First-principles data

| compound | symmetry | theory | result |
|---|---|---|---|
| Bi₃Sn₄In₄Sb | #215 | DFT-HSE06 | frequency of the highest optical mode at Γ in the computed cell 102.5 cm^-1 |
| ordered KIBr₀.₅Cl₀.₅ | #1 | DFT-r2SCAN | frequency of the highest optical mode at Γ in the computed cell 187.2 cm^-1 |
| Zn₄SO₃ | #215 | DFT-PBEsol | frequency of the highest optical mode at Γ in the computed cell 465.5 cm^-1; ΔH_mix relative to ZnS (F4̄3m) and ZnO (F4̄3m) 76.60 meV per atom |
| TlZnF₃ | #221 | DFT-PBEsol | frequency of the highest optical mode at Γ in the computed cell 468.9 cm^-1 |
| BiIn₃O₇ | #63 | DFT-r2SCAN | frequency of the highest optical mode at Γ in the computed cell 756.6 cm^-1 |
| BeC₂ | #136 | DFT (LDA) | frequency of the highest optical mode at Γ in the computed cell 1976 cm^-1 |
| Ti3Ru3IrRh2Al3 | Imm2 | DFT-r2SCAN | frequency of the highest optical mode at Γ in the computed cell 370.2 cm^-1; ΔH_mix relative to TiRuRhAl (F4̄3m) and TiRuIrAl (F4̄3m) 0.507 meV per atom |
| Cd₅MgS₄Se₂ | #8 | DFT-HSE06 | frequency of the highest optical mode at Γ in the computed cell 319.1 cm^-1 |
| SnGaInZnN₄ | #6 | DFT-r2SCAN | frequency of the highest optical mode at Γ in the computed cell 672.1 cm^-1; ΔH_mix relative to ZnGa₂SnN₄ (Pmm2) and ZnIn₂SnN₄ (Pmm2) 6.331 meV per atom |
| Sn₂Sc₂O₇ | #12 | DFT-HSE06 | frequency of the highest optical mode at Γ in the computed cell 978.8 cm^-1 |
| ordered Cs₀.₇₅Li₀.₂₅Br | #221 | AM05 | frequency of the highest optical mode at Γ in the computed cell 95.72 cm^-1 |
| Ir₃Ti₂La | #123 | PET-MAD-S 1.6 (machine-learned potential) | frequency of the highest optical mode at Γ in the computed cell 308.4 cm^-1 |
| Zn₂CdS₃ | #9 | DFT-HSE06 | frequency of the highest optical mode at Γ in the computed cell 323.0 cm^-1 |
| ordered Sn₀.₅Ge₀.₅Se | #8 | r2SCAN+rVV10 | frequency of the highest optical mode at Γ in the computed cell 240.2 cm^-1; ΔH_mix relative to GeSe (I4/m) and SnSe (I4/m) 7.789 meV per atom |
| Sb2GeO5 | Cmc21 | DFT-r2SCAN | frequency of the highest optical mode at Γ in the computed cell 909.7 cm^-1 |
| ordered Rb₀.₇₅K₀.₂₅CuO | #44 | DFT-HSE06 | frequency of the highest optical mode at Γ in the computed cell 620.0 cm^-1; ΔH_mix relative to KCuO (Cmcm) and RbCuO (Cmcm) 3.678 meV per atom |